Within r2SCAN ΔSCF, a vacancy–germanium defect pair (V_O–Ge_Al) in sapphire (Al₂O₃) (charge +1, atom: Al with 5 O at 1.83 to 1.93 Å, 2.0 Å from the defect) (remark: such values missed their lab check, which had only other elements) is found to have a ΔBE(Al 2p) vs. defect-free bulk of 0.49 eV, an initial-state contribution to the Al 2p core-level shift relative to the perfect crystal of 0.75 eV and a core-hole screening component of the aluminum 2p XPS chemical shift vs. the defect-free crystal of -0.26 eV.